| crystal | space group | theory | result |
|---|---|---|---|
| LiZn2BO4 | I-42m | DFT (r2SCAN) | density 4.64 g/cm³; energy above competing phases 32 meV/atom; cohesive energy 4.83 eV/atom |
| cadmium aluminum sulfide (Cd5Al4S11) | C2 | r²SCAN+rVV10 | density 3.70 g/cm³; cohesive energy 3.77 eV/atom |
| sodium magnesium hafnium boride (NaMgHf2B6) | P-3m1 | DFT (r2SCAN) | density 6.65 g/cm³; cohesive energy 5.89 eV/atom; states at Fermi level 0.135 per eV per atom |
| cesium potassium silicide (CsK7Si8) | P4122 | r²SCAN+rVV10 | density 2.17 g/cm³; energy above competing phases 18 meV/atom; cohesive energy 3.00 eV/atom |